Calculated properties

Formula  Method  Remark  Activation energy relative to the separately adsorbed reactants [eV]
reaction CCH2CHCCCH2CHC* + O* → CCHCH2CCCHCHC* + OH* on the Ir(111) surface  r2SCAN+rVV10//rev-vdW-DF2  the same calculation in rev-vdW-DF2 missed its lab check  1.32